- orthorhombic hafnium oxide (Pca2_1), defect pair of magnesium incorporated on the hafnium sublattice and nitrogen incorporated on the oxygen sublattice, charge +3, at a 3-fold site of O, C1 symmetry: RPBE at r2SCAN's lattice mean separation of the defect's nitrogen atom from 2 neighbouring oxygen atoms 1.282 Å